tetragonal PuOCl (space group P4/nmm, tetragonal); PBEsol+U+SOC; net magnetization: 1.5 μ_B/atom
NbRh (space group Pmma); DFT-r2SCAN; D(E) averaged from about 0.4 eV below to about 0.4 eV above E$_F$: 0.863 states/eV per atom
GaAl2P2Sb (space group Cm), neutral Ga interstitial, 54-atom cell, from the pure elements; DFT-HSE06 (remark: doubtful: it includes the strain energy of another functional's geometry); formation energy: 3.2 eV
cubic LiPd$_2$ (space group Fd$\bar{3}$m, cubic), silver dopant on a lithium site, 1-in-8 replacement; DFT-r2SCAN; substitutional energy: 0.9 eV
tetragonal NbWMo$_3$ (space group I4mm, tetragonal), (100)-oriented surface, 6.3 Å thick layer; DFT-HSE06; calculated E$_{gap}$: 0.0 eV
trigonal Ti$_6$N (space group P$\bar{3}$1m, trigonal); DFT-r2SCAN; ΔH$_f$: -0.6 eV per atom
orthorhombic GaAlBAs$_3$ (space group Imm2, orthorhombic), neutral arsenic vacancy (next to 2 Al and 2 Ga), 54 atoms/cell; DFT-HSE06; calculated largest E$_g$ near the Fermi energy: 0.685 eV; calculated HOMO-LUMO gap: 0.000 eV
orthorhombic Pt$_2$Cu$_5$Ge (space group Pbam, orthorhombic); DFT-PBEsol; D(E) averaged from about 0.4 eV below to about 0.4 eV above E$_F$: 0.344 states/eV per atom; G$_H$: 52.46 GPa; E$_{VRH}$: 144.1 GPa; VRH Poisson's ratio: 0.373; v$_L$ (polycrystal): 4.510 km/s; transverse elastic wave velocity in the polycrystal: 2.029 km/s
monoclinic Sr$_5$S$_4$Se (space group C2/m, monoclinic), (100)-oriented surface, 12.3 Å thick layer; HSEsol; calculated minimum vertical band gap: 1.678 eV
rhombohedral Rb$_2$K$_2$CdP$_2$ (space group R$\bar{3}$m, rhombohedral), (11$\bar{2}$0)-oriented surface, 8.7 Å thick layer; r2SCAN+D3(BJ); ionization potential (IP): 2.8 eV
tetragonal HfZrNb$_2$Sn$_2$ (space group I4mm, tetragonal), (100)-oriented surface, 8.0 Å thick layer; BLYP (remark: doubtful: it includes the strain energy of another functional's geometry); E$_{surf}$: 1.4 J m⁻²
tetragonal HfTiPdCu (space group P4mm, tetragonal); DFT-r2SCAN; D(E) averaged from about 0.2 eV below to about 0.2 eV above E$_F$: 0.527 states/eV per atom
orthorhombic MgCd$_3$S$_2$Se$_2$ (space group Amm2, orthorhombic), tellurium dopant on a selenium site, 1-in-8 replacement; DD-r2SCANH; calculated largest E$_g$ near the Fermi energy: 2.465 eV; calculated HOMO-LUMO gap: 2.465 eV
rhombohedral Sc$_3$ZnN (space group R$\bar{3}$c, rhombohedral), (10$\bar{1}$0)-oriented surface, 3.5 Å thick layer; HISS; work function φ: 3.0 eV
tetragonal Co$_4$Ni$_3$Ag (space group P$\bar{4}$m2, tetragonal), gold dopant on a cobalt site (site 3 of 3), 1-in-16 replacement; DFT-r2SCAN; D(E) averaged from about 0.4 eV below to about 0.4 eV above E$_F$: 0.893 states/eV per atom; spin polarisation in the vicinity of the Fermi level: -68.92 %; total magnetic moment per cell: 35.45 μB; largest single-site spin moment (m$_{max}$): 2.009 μB
tetragonal LaZnSi (space group I$\bar{4}$m2, tetragonal), (100)-oriented surface, 4.2 Å thick layer; DFT (LDA) (remark: doubtful: it includes the strain energy of another functional's geometry); E$_{surf}$: 1.3 J m⁻²
orthorhombic MgIn$_3$Sn$_2$ (space group Cmmm, orthorhombic), (010)-oriented surface, 21.4 Å thick layer; HISS (remark: doubtful); D(E) averaged from about 0.2 eV below to about 0.2 eV above E$_F$: 0.350 states/eV per atom
TaNiSi (space group P-62m); DFT-PBEsol; cell volume per atom: 13 Å³/atom
eta2-AlCu (space group C2/m, monoclinic), indium dopant on a copper site (site 3 of 3), 1-in-15 replacement; DFT-r2SCAN; cell length a: 12.14 Å; unit-cell edge length b: 4.094 Å; unit-cell edge length c: 6.971 Å; average bond length at the dopant site (11 nearest neighbors): 2.742 Å; relative change in mean atomic volume: 3.681 %
orthorhombic LaCN$_2$F (space group Cmcm, orthorhombic), lutetium dopant on a lanthanum site, 1-in-6 replacement; DFT (LDA) (remark: doubtful: it includes the strain energy of another functional's geometry); substitutional energy: 0.7 eV
trigonal Mg$_3$Y$_3$AuCu$_2$ (space group P31m, trigonal), neutral gold-on-copper antisite defect, 27 atoms/cell; r2SCAN+D3(BJ); D(E) averaged from about 0.4 eV below to about 0.4 eV above E$_F$: 0.788 states/eV per atom
orthorhombic Hf$_2$ZrCoCu$_2$Al$_3$ (space group Amm2, orthorhombic); DFT-r2SCAN; D(E) averaged from about 0.2 eV below to about 0.2 eV above E$_F$: 0.648 states/eV per atom
Pd2AuSi4 (space group R-3m), neutral Si-on-Au antisite, 28-atom cell; HSEsol; D(E) averaged from about 0.4 eV below to about 0.4 eV above E$_F$: 0.251 states/eV per atom
trigonal Ga$_6$SbAs$_5$ (space group P31m, trigonal), (10$\bar{1}$0)-oriented surface, 12.1 Å thick layer; DFT-PBEsol; ionization potential (IP): 5.0 eV
monoclinic ScHf$_3$Te$_8$ (space group C2/m, monoclinic); HSE06+D3(BJ); D(E) averaged from about 0.4 eV below to about 0.4 eV above E$_F$: 0.226 states/eV per atom
CsCl-type RuAl, niobium dopant on a ruthenium site, 1-in-16 replacement; HISS; D(E) averaged from about 0.4 eV below to about 0.4 eV above E$_F$: 0.329 states/eV per atom
orthorhombic Ni$_3$Ag$_5$ (space group Cmmm, orthorhombic); DFT-r2SCAN; cell volume per atom: 15 Å³/atom
orthorhombic SrAu$_2$SiSe$_4$ (space group I222, orthorhombic); DFT-HSE06; cell length a: 6.569 Å; unit-cell edge length b: 7.730 Å; unit-cell edge length c: 8.648 Å; ρ: 6.243 g/cm^3; average nearest-neighbor distance ⟨d$_{NN}$⟩: 2.441 Å; shortest interatomic distance d$_{min}$: 2.299 Å
monoclinic AuSbTe (space group C2/c, monoclinic), (110)-oriented surface, 12.6 Å thick layer; HSE12; ionization potential (IP): 5.1 eV
cubic Mn$_2$FeAl (space group F$\bar{4}$3m, cubic), neutral manganese-on-iron antisite defect, relative to the pure elements, supercell of 32 atoms; BEEF-vdW (remark: doubtful: it includes the strain energy of another functional's geometry); formation energy: 0.2 eV
monoclinic Hf$_2$CoNi$_6$ (space group C2/m, monoclinic); DFT-HSE06; net magnetization: 0.4 μ_B/atom
tetragonal FeCoZn (space group I4mm, tetragonal), (100)-oriented surface, 11.4 Å thick layer; DFT-HSE06; calculated E$_{gap}$: 0.0 eV